compound; system; method; remark; result
amorphous In-Ga-Zn oxide (In:Ga:Zn = 3:2:1); metal with a share of the trapped electrons at an O vacancy (charge 0); DFT-r2SCAN; "such values missed their lab check; a learned potential made the glass; some sites aren't minima in HSE06; some sites include a lasting rearrangement of the glass"; "mean absolute ⁷¹Ga NQCC (C_Q) across 19 sites where that atom is Ga 18.2 MHz; lower end of the range of unsigned ⁷¹Ga quadrupole couplings C_Q at 19 such gallium sites 12.5 MHz; maximum absolute ⁷¹Ga quadrupolar coupling constant C_Q among 19 sites where that atom is Ga 30.1 MHz; ⁷¹Ga NMR C_Q magnitude spread (1σ, 19 sites where that atom is Ga) 4.4 MHz"
amorphous In-Ga-Zn-O (In:Ga:Zn = 2:1:3); "nearest metal to an H on metal at an O vacancy holding one H (charge -1; with two electrons trapped on metals)"; DFT-r2SCAN; "such values missed their lab check; a learned potential made the glass; most sites may ionize in a larger cell; some sites aren't minima in HSE06; some sites include a lasting rearrangement of the glass; most sites are probably less stable than at charge +1"; "mean absolute ⁷¹Ga NQCC (C_Q) across 4 sites where that atom is Ga 17.9 MHz; lower end of the range of unsigned ⁷¹Ga quadrupole couplings C_Q at 4 such gallium sites 13.5 MHz; maximum absolute ⁷¹Ga quadrupolar coupling constant C_Q among 4 sites where that atom is Ga 25.6 MHz; ⁷¹Ga NMR C_Q magnitude spread (1σ, 4 sites where that atom is Ga) 5.4 MHz"